DFT results

TiVMnFe [P4mm] by SevenNet-l3i5 (machine-learned potential) (remark: without LO-TO splitting) → highest optical phonon frequency at Γ 322 cm-1
monoclinic AlAgSeTe [Cc] by PET-OMat-S (machine-learned potential) (remark: without LO-TO splitting) → highest optical phonon frequency at Γ 333 cm-1
monoclinic ThBaTe4 [C2/m] by DFT-PBEsol (remark: without LO-TO splitting) → highest optical phonon frequency at Γ 171 cm-1
orthorhombic PdTiSi2 [Pmc2_1] by PET-OMat-S (machine-learned potential) (remark: without LO-TO splitting) → highest optical phonon frequency at Γ 420 cm-1
rhombohedral carbon [R-3m], free-standing 2D crystal, 2 layers by optB86b-vdW (remark: without LO-TO splitting) → highest optical phonon frequency at Γ 1564 cm-1
tetragonal AlCuNi [I4mm] by PET-OMat-S (machine-learned potential) (remark: without LO-TO splitting) → highest optical phonon frequency at Γ 302 cm-1
orthorhombic Ni2GeSi [Pmn2_1] by PET-OMat-S (machine-learned potential) (remark: without LO-TO splitting) → highest optical phonon frequency at Γ 383 cm-1
monoclinic ZrHf2S3Se3 [Cm] by PET-OMAD-S+D3(BJ) (machine-learned potential) (remark: without LO-TO splitting) → highest optical phonon frequency at Γ 316 cm-1
trigonal ZnCdMgO3 [P3m1] by DFT-PBEsol (remark: without LO-TO splitting) → highest optical phonon frequency at Γ 589 cm-1
Ta2Mo3 [Fmmm] by DFT-PBE (remark: without LO-TO splitting) → highest optical phonon frequency at Γ 245 cm-1
orthorhombic CoReP [Pnma] by PET-OMat-S (machine-learned potential) (remark: without LO-TO splitting) → highest optical phonon frequency at Γ 469 cm-1
hexagonal W2TiCN2 [P-6m2] by PET-MAD-S 1.6 (machine-learned potential) (remark: without LO-TO splitting) → highest optical phonon frequency at Γ 637 cm-1
orthorhombic ZnHgCdTe3 [Imm2] by DFT-PBE (remark: without LO-TO splitting) → highest optical phonon frequency at Γ 164 cm-1
orthorhombic Ni2FeMn [Pmmm] by MEAM (force field) (remark: not the ground state; without LO-TO splitting) → highest optical phonon frequency at Γ 270 cm-1
rhombohedral ZnAgLi6 [R-3m] by PET-OMat-S (machine-learned potential) (remark: without LO-TO splitting) → highest optical phonon frequency at Γ 361 cm-1
rhombohedral BiNbLi2O6 [R-3] by DFT-PBEsol (remark: without LO-TO splitting) → highest optical phonon frequency at Γ 752 cm-1